Computed values

At the r²SCAN+rVV10 level, a-Zr0.65Ti0.21La0.14O1.93 (remark: a learned potential made the glass) shows a material density of 5.372 g/cm^3, a Young's modulus of 122 GPa, an average cation coordination number of 6.52, an average distance between bonded atoms of 2.170 Å and a formation energy of -3.62 eV per atom. At the r²SCAN+rVV10 level, amorphous Zr94Sc6 oxide (remark: a learned potential made the glass) shows a material density of 5.426 g/cm^3, a Young's modulus of 136 GPa, an average cation coordination number of 6.59, an average distance between bonded atoms of 2.136 Å and a formation energy of -3.66 eV per atom. According to r²SCAN+rVV10, amorphous As40Ge22Se38 (remark: a learned potential made the glass) has a material density of 4.532 g/cm^3, a Young's modulus of 23.3 GPa, an average CN of 2.85, an average distance between bonded atoms of 2.443 Å and a formation energy of -0.0465 eV per atom. At the r2SCAN meta-GGA level, amorphous Zr62Ni21Cu17 (remark: a learned potential made the glass) shows a material density of 7.177 g/cm^3, an average CN of 12.3, an average distance between bonded atoms of 2.975 Å and a formation energy of -0.134 eV per atom. At the r²SCAN+rVV10 level, a-In0.3Zn0.29Sn0.27Ge0.14O1.56 (remark: a learned potential made the glass) shows a material density of 6.146 g/cm^3, a Young's modulus of 102 GPa, an average cation coordination number of 5.21, an average distance between bonded atoms of 2.049 Å and a formation energy of -1.72 eV per atom. According to r²SCAN+rVV10, a-Ta0.63La0.37O2.13 (remark: a learned potential made the glass) has a material density of 7.388 g/cm^3, a Young's modulus of 86.2 GPa, an average cation coordination number of 6.44, an average distance between bonded atoms of 2.199 Å and a formation energy of -3.34 eV per atom. At the r2SCAN meta-GGA level, a-W0.78B0.17N0.05 (remark: a learned potential made the glass) shows a material density of 17.17 g/cm^3, an average CN of 11.9, an average distance between bonded atoms of 2.732 Å and a formation energy of 0.190 eV per atom. At the a learned potential level, a-Ge0.33S0.67 shows a mass density ρm of 2.486 g/cm^3, a number density (ρN) of 32.94 atoms/nm³ and a mean coordination number (MCN) of 2.665. At the r²SCAN+rVV10 level, amorphous Si65P23Al12 oxide (remark: a learned potential made the glass) shows a material density of 2.340 g/cm^3, a Young's modulus of 63.2 GPa, an average cation coordination number of 4.04, an average distance between bonded atoms of 1.616 Å and a formation energy of -2.82 eV per atom. At the r²SCAN+rVV10 level, amorphous Ta37Hf35Al28 oxide (remark: a learned potential made the glass) shows a material density of 7.475 g/cm^3, a Young's modulus of 130 GPa, an average cation coordination number of 5.72, an average distance between bonded atoms of 1.995 Å and a formation energy of -3.31 eV per atom. According to r²SCAN+rVV10, amorphous hafnium aluminum oxynitride (Al/(Hf+Al) = 0.1, N/(N+O) = 0.45) (remark: a learned potential made the glass) has a material density of 9.443 g/cm^3, a Young's modulus of 162 GPa, an average cation coordination number of 5.73, an average distance between bonded atoms of 2.111 Å and a formation energy of -2.73 eV per atom. According to r²SCAN+rVV10, a-Si0.5Y0.4Ca0.1O1.7 (remark: a learned potential made the glass) has a material density of 3.679 g/cm^3, a Young's modulus of 83.1 GPa, an average cation coordination number of 5.28, an average distance between bonded atoms of 2.064 Å and a formation energy of -3.40 eV per atom. At the r²SCAN+rVV10 level, a-Hf0.42Zr0.36Ti0.22O2 (remark: a learned potential made the glass) shows a material density of 6.954 g/cm^3, a Young's modulus of 133 GPa, an average cation coordination number of 6.39, an average distance between bonded atoms of 2.089 Å and a formation energy of -3.61 eV per atom. According to r²SCAN+rVV10, amorphous In73Sn16Zn11 oxide (remark: a learned potential made the glass) has a material density of 6.755 g/cm^3, a Young's modulus of 110 GPa, an average cation coordination number of 5.60, an average distance between bonded atoms of 2.137 Å and a formation energy of -1.76 eV per atom. At the r²SCAN+rVV10 level, a-Hf0.73Al0.21Nb0.06O1.93 (remark: a learned potential made the glass) shows a material density of 8.205 g/cm^3, a Young's modulus of 153 GPa, an average cation coordination number of 6.10, an average distance between bonded atoms of 2.054 Å and a formation energy of -3.58 eV per atom. At the r²SCAN+rVV10 level, a-Al0.5La0.31Ti0.19O1.59 (remark: a learned potential made the glass) shows a material density of 4.405 g/cm^3, a Young's modulus of 102 GPa, an average cation coordination number of 5.45, an average distance between bonded atoms of 2.120 Å and a formation energy of -3.43 eV per atom. At the r²SCAN+rVV10 level, amorphous Si oxynitride with 74% N (remark: a learned potential made the glass) shows a material density of 2.927 g/cm^3, a Young's modulus of 211 GPa, an average cation coordination number of 4.02, an average distance between bonded atoms of 1.719 Å and a formation energy of -1.47 eV per atom. According to r²SCAN+rVV10, amorphous Si63Al37 oxynitride with 37% N (remark: a learned potential made the glass) has a material density of 2.934 g/cm^3, a Young's modulus of 158 GPa, an average cation coordination number of 4.13, an average distance between bonded atoms of 1.744 Å and a formation energy of -2.26 eV per atom. According to r2SCAN meta-GGA, Ni0.31Fe0.26Co0.25B0.18 metallic glass (remark: a learned potential made the glass) has a material density of 8.057 g/cm^3, an average CN of 12.0, an average distance between bonded atoms of 2.425 Å and a formation energy of -0.00180 eV per atom. According to r²SCAN+rVV10, melt-quenched amorphous ZrO2-HfO2-Sc2O3-Ta2O5 (17.3 mol% HfO2, 8.1 mol% Sc2O3 and 7.5 mol% Ta2O5, balance ZrO2) (remark: a learned potential made the glass) has a material density of 6.332 g/cm^3, a Young's modulus of 137 GPa, an average cation coordination number of 6.35, an average distance between bonded atoms of 2.102 Å and a formation energy of -3.60 eV per atom. At the r2SCAN meta-GGA level, Fe0.63Co0.05Si0.05B0.27 metallic glass (remark: a learned potential made the glass) shows a material density of 7.082 g/cm^3, an average CN of 12.0, an average distance between bonded atoms of 2.419 Å and a formation energy of -0.0463 eV per atom. According to r²SCAN+rVV10, a-Y0.55Si0.38Al0.07O1.69 (remark: a learned potential made the glass) has a material density of 4.105 g/cm^3, a Young's modulus of 103 GPa, an average cation coordination number of 5.43, an average distance between bonded atoms of 2.095 Å and a formation energy of -3.50 eV per atom. At the r²SCAN+rVV10 level, a-Zn0.44Ga0.38In0.18Ox (remark: a learned potential made the glass) shows a material density of 5.653 g/cm^3, a Young's modulus of 97.9 GPa, an average cation coordination number of 4.52, an average distance between bonded atoms of 1.982 Å and a formation energy of -1.78 eV per atom. According to r²SCAN+rVV10, amorphous silicon aluminum boron strontium oxynitride (Al/(Si+Al+B+Sr) = 0.15, B/(Si+Al+B+Sr) = 0.14, Sr/(Si+Al+B+Sr) = 0.13, N/(N+O) = 0.36) (remark: a learned potential made the glass) has a material density of 2.917 g/cm^3, a Young's modulus of 115 GPa, an average cation coordination number of 4.26, an average distance between bonded atoms of 1.875 Å and a formation energy of -2.29 eV per atom.